{"compound": "rhombohedral AgScS2", "space_group": "R-3m", "system": "temperature: 300", "method": "Boltzmann equation in r2SCAN", "mean width of the phonons, as a share of their frequency, at 300 K by the Boltzmann equation in r2SCAN [%]": 29.57}
{"compound": "KNa8V3O3S9", "space_group": "P21", "system": "temperature: 300", "method": "Boltzmann equation in r2SCAN", "mean width of the phonons, as a share of their frequency, at 300 K by the Boltzmann equation in r2SCAN [%]": 8.04}
{"compound": "Cs2CuVTe3S", "space_group": "Pca21", "system": "temperature: 300", "method": "Boltzmann equation in r2SCAN", "mean width of the phonons, as a share of their frequency, at 300 K by the Boltzmann equation in r2SCAN [%]": 9.27}
{"compound": "Zn2MnO3", "space_group": "Cmc21", "system": "temperature: 300", "method": "Boltzmann equation in r2SCAN", "mean width of the phonons, as a share of their frequency, at 300 K by the Boltzmann equation in r2SCAN [%]": 1.03, "share of the lattice thermal conductivity that is tunnelling between modes at 300 K by the Boltzmann equation in r2SCAN [%]": 2.02}
{"compound": "rhombohedral Cr2ZrVO6", "space_group": "R3", "system": "temperature: 300", "method": "Boltzmann equation in r2SCAN", "mean width of the phonons, as a share of their frequency, at 300 K by the Boltzmann equation in r2SCAN [%]": 1.03, "share of the lattice thermal conductivity that is tunnelling between modes at 300 K by the Boltzmann equation in r2SCAN [%]": 1.42}
{"compound": "VO", "space_group": "P63/mmc", "system": "temperature: 300", "method": "Boltzmann equation in r2SCAN", "mean width of the phonons, as a share of their frequency, at 300 K by the Boltzmann equation in r2SCAN [%]": 0.75, "share of the lattice thermal conductivity that is tunnelling between modes at 300 K by the Boltzmann equation in r2SCAN [%]": 0.22}
{"compound": "orthorhombic Tl2BaSnTe4", "space_group": "Pnma", "method": "Boltzmann equation in r2SCAN+rVV10", "mean width of the phonons, as a share of their frequency, at 300 K by the Boltzmann equation in r2SCAN [%]": 27.18}
{"compound": "cubic Mg4B6O13", "space_group": "I-43m", "system": "temperature: 300", "method": "Boltzmann equation in r2SCAN", "mean width of the phonons, as a share of their frequency, at 300 K by the Boltzmann equation in r2SCAN [%]": 0.72}
{"compound": "rhombohedral Ra6YAc(BO3)6", "space_group": "R-3", "system": "temperature: 300", "method": "Boltzmann equation in r2SCAN", "mean width of the phonons, as a share of their frequency, at 300 K by the Boltzmann equation in r2SCAN [%]": 8.48}
{"compound": "AgZnAuSiTe4", "space_group": "I-4", "system": "temperature: 300", "method": "Boltzmann equation in r2SCAN", "mean width of the phonons, as a share of their frequency, at 300 K by the Boltzmann equation in r2SCAN [%]": 8.25}
{"compound": "rhombohedral SbAsTe3", "space_group": "R3m", "system": "temperature: 300", "method": "Boltzmann equation in r2SCAN+rVV10", "mean width of the phonons, as a share of their frequency, at 300 K by the Boltzmann equation in r2SCAN [%]": 12.90}
{"compound": "hexagonal GeSb2Te4", "space_group": "R-3m", "system": "temperature: 300", "method": "Boltzmann equation in r2SCAN+rVV10", "mean width of the phonons, as a share of their frequency, at 300 K by the Boltzmann equation in r2SCAN [%]": 8.19}